Simulation summary

## HgZn3S2Se2 [#6], +2% uniaxial strain parallel to [100]
MACE-MPA-0 (machine-learned potential) results
remark: without LO-TO splitting
highest Γ-point phonon frequency: 286 1/cm

## PdSnSb [#216]
r2SCAN results
ΔH_f: -0.27 eV/atom

## Ti3Pt2PdZn2Al [#38]
AM05 results
remark: doubtful: it includes the strain energy of another functional's geometry
ΔH_f: -0.76 eV/atom

## Rb2K2Sr3CaAs4 [Fmm2]
PBEsol results
remark: doubtful
⟨ε_∞⟩: 6.133
orientationally averaged refractive index in the long-wavelength limit: 2.477

## uzonite (As4S5)
mTASK results
calculated energy band gap: 2.90 eV

## In2Al3AsBi4 [#160]
PBEsol results
calculated energy band gap: 0.00 eV

## Sb2Se2BrCl [#8]
BEEF-vdW results
alloy formation enthalpy from the P63mc parent compounds SbSeCl and SbSeBr: 0.995 meV/atom

## AgSnSb [#216]
PBEsol+D3(BJ) results
calculated energy band gap: 0.00 eV

## MgZnSe2 [#115], at a pressure of 1 GPa
LC-ωPBE results
calculated energy band gap: 7.60 eV

## TiNiCuAl [#216]
r2SCAN+rVV10 results
electronic density of states near the Fermi level (within about 0.2 eV): 0.475 states/eV per atom
average electron speed at the Fermi level: 3.301 10⁵ m/s
direction-averaged ω_p: 3.316 eV
direction-averaged ρλ: 16.06 10⁻¹⁶ Ω m²

## Ta2Si3C5 [#156], -1.5% uniaxial strain parallel to [0001]
PBEsol results
remark: without LO-TO splitting
highest Γ-point phonon frequency: 817 1/cm

## Cd2Zn3S4Se [#119]
PBEsol results
elastic stiffness c13: 59.00 GPa
elastic stiffness c33: 92.44 GPa
elastic stiffness c44: 30.34 GPa
Poisson's ratio (Voigt–Reuss–Hill average): 0.343
aggregate compressional wave velocity V_P: 4.596 km/s
S-wave velocity of the polycrystalline material: 2.247 km/s